{"formula": "GeSbTe3", "sg": "R3m", "case": "(0001) in-plane biaxial strain of +4.5%, no out-of-plane cell relaxation", "xc": "LDA", "electronic DOS in a window of about ±0.2 eV centered on the Fermi energy [states/eV per atom]": 0.722}
{"formula": "B2Al2NP3", "sg": "P3m1", "case": "-1% [11-20] uniaxial strain", "xc": "r2SCAN-L", "electronic DOS in a window of about ±0.2 eV centered on the Fermi energy [states/eV per atom]": 0.052}
{"formula": "Cr3B2", "sg": "P4/mbm", "xc": "PBEsol", "electronic DOS in a window of about ±0.2 eV centered on the Fermi energy [states/eV per atom]": 0.772}
{"formula": "La4AgAuPb4", "sg": "Cm", "xc": "PBEsol", "electronic DOS in a window of about ±0.2 eV centered on the Fermi energy [states/eV per atom]": 0.781}